DFT results

formula & case & theory & remark & E(0/-2) − E$_{V}$, with E$_{V}$ of Si$_{0.75}$Ge$_{0.25}$ [eV] \\
\hline
SiO2 on Si0.75Ge0.25(110) strained to Si & Si dangling bond (backed by three Si, a centre of the Pb family) with N in place of the Si near the interface, 1.0 Å into the Si0.75Ge0.25 from interface 1 & TASK & one site in one model; one charge is only metastable; the same calculation in HSE06 missed its lab check & 1.41 \\